Calculated properties

Q: What does r²SCAN ΔSCF give for a molybdenum interstitial defect in 4H-silicon carbide (4H polytype, charge 0, atom: Si with 4 C at 1.79 to 1.88 Å, 4.0 Å from the defect) (remark: such values missed their lab check; the frozen core may make Si's shifts 10 to 20% too large)?
A: The Si 2p core-level shift relative to the same site in the perfect crystal is -0.22 eV, the Si 2p core-level binding energy shift relative to the average over Si sites in the perfect crystal is -0.23 eV, the initial-state component of the silicon 2p XPS chemical shift, referenced to the same crystallographic site in the defect-free host is -0.19 eV and the final-state contribution to the Si 2p core-level shift relative to the same site in the perfect crystal is -0.03 eV.

Q: What does PBEsol ΔSCF on HSE06 geometries give for a Si atom (bonded to 1 N at 1.72 Å and 3 Si at 2.34 to 2.42 Å; bonded to the added N; 0.7 Å into the Si from the interface) at a Si dangling bond (backed by three Si, a model of the Pb1 centre) with added NH2 (charge 0; 0.6 Å into the amorphous SiO2 from the interface) in a stack of SiO₂ on (001) silicon (remark: atoms' shifts narrowly missed their lab check; one small model of the interface; the frozen core made Si's shifts 12% too large in test molecules)?
A: The change in the same atom's Si 2p binding energy on introducing the defect is 0.22 eV, the contribution of initial-state effects to the silicon 2p XPS shift compared with the same atom without the defect is 0.16 eV and the final-state contribution to the Si 2p core-level shift relative to the same atom without the defect is 0.06 eV.